DFT results

When a (001) slab of FeB-type YNi (5.4 Å slab) is calculated with DFT-PBE, the workfunction is 2.91 eV.
When the (100) surface of β-Ga2O3 (C2/m) (12.1 Å film) is calculated with DFT-PBE, the computed VBM–CBM gap is 2.02 eV. In the lab, bulk Ga2O3 (β, C2/m) shows an optical gap of 4.7 eV (single crystal, (100) face, UV transmission).
When a sheet of α-PbO (2 ML) is calculated with HSE06@PBE, the computed VBM–CBM gap is 2.98 eV. Experiment gives bulk PbO (α-PbO litharge, tetragonal, P4/nmm) a band gap of 1.92 eV.
When a (110) slab of chalcopyrite CuAlS2 (I-42d, no. 122) (9.4 Å slab) is calculated with DFT (LDA), the E_vac − E_CBM is 4.32 eV.